formula  space group  system  method  remark  result
InGd3O6  Ia-3, No. 206  -  r2SCAN+rVV10  -  theoretical density 7.57 g/cm^3; energy relative to competing phases 44 meV atom⁻¹; cohesive energy Ec 6.51 eV per atom
BeLa2O4  Pnma, No. 62  -  r²SCAN  -  theoretical density 5.46 g/cm^3; energy relative to competing phases 17 meV atom⁻¹; cohesive energy Ec 6.74 eV per atom
GeTe2O6  P2_1/c, No. 14  -  HSE06  -  300 K lattice thermal conductivity (LTC) along a from the Peierls–Boltzmann equation using HSE06 10.66 W m⁻¹ K⁻¹; lattice thermal conductivity along the b axis at 300 K from the Boltzmann transport equation with HSE06 4.33 W m⁻¹ K⁻¹; lattice part of the thermal conductivity parallel to c at 300 K (Boltzmann transport theory, HSE06 hybrid DFT) 7.03 W m⁻¹ K⁻¹; Λ at κ_cum/κL = 0.5 (HSE06 phonon BTE, 300 K) 55.5 nm; average isotopically pure lattice thermal conductivity at 300 K (BTE, HSE06) 7.07 W m⁻¹ K⁻¹; proportion of heat-carrying phonon scattering due to 4-phonon interactions at 300 K (Peierls-Boltzmann equation, HSE06 hybrid functional) 7.7 %
ordered In2Se0.5S2.5  Pmmn, No. 59  -  HSE06  -  hole Fermi surface complexity factor (HSE06) 2.6; mh* in the lightest direction (HSE06) 0.37 mₑ; largest principal hole effective mass (HSE06) 3.99 mₑ; min[E_VB1(k) − E_VB2(k)] for the top two valence bands near the VBM (HSE06) 0.09 eV; assured hole Fermi surface complexity factor (HSE06) 2.6; assured m*_DOS,h (HSE06) 1.69 mₑ
Hg3La2  I4/mmm, No. 139  -  r²SCAN  -  shear modulus G 17 GPa; Young modulus 46 GPa
NdTeF  P4/nmm  -  HSE06  4f levels left out  calculated smallest direct gap 1.09 eV
Tm6RuZn5  Cmmm  -  r²SCAN  -  theoretical density 9.63 g/cm^3; energy relative to competing phases -15 meV atom⁻¹; D(EF) 0.53 per eV per atom
C14 Laves phase Na2K  -  (10-12) surface  r²SCAN  -  work function φ 2.37 eV
In8NiSc2  P4/mmm, No. 123  (112) surface, treated as non-magnetic  r²SCAN  -  work function φ 4.13 eV
MgNi4O8  R-3m  temperature: 300  Boltzmann equation in PET-OMat, on a structure that the potential relaxed and DFT didn't  -  mean ratio of phonon linewidth to phonon frequency at 300 K from the Boltzmann equation with MLIP force constants 0.80 %; relative weight of the Wigner coherence term in κ_lat at 300 K (BTE with an ML interatomic potential) 2.00 %; relative contribution of four-phonon processes to the scattering of heat-carrying modes at 300 K, from the Boltzmann transport equation with a machine-learned potential 2.0 %; cutoff MFP giving half of the total lattice thermal conductivity at 300 K by the BTE with a machine-learned force field 43.1 nm
NdMg5Sb4  P-3m1  -  r²SCAN  -  room-temperature resistivity 58.3 micro-ohm cm
CdCu4Hf  F-43m, No. 216  -  r2SCAN with the coupling to phonons  -  Sommerfeld constant γ from r2SCAN 1.88 mJ/(mol K²)
PrGeO  R-3m, No. 166  (0001) surface  r2SCAN+rVV10  -  surface energy 1.19 J m⁻²
HfZr4N4  I4/m  -  r²SCAN  -  magnetization M 0.00 μB/atom
In2Hg2Na  I4/mmm, No. 139  -  Meep, on r2SCAN  -  wire grid polarizer contrast ratio at 365 nm 24.0 dB; wire-grid polarizer transmittance at 365 nm 70 %
TiCdO3  Pna2_1, No. 33  (102) surface  r²SCAN  -  surface energy 1.20 J m⁻²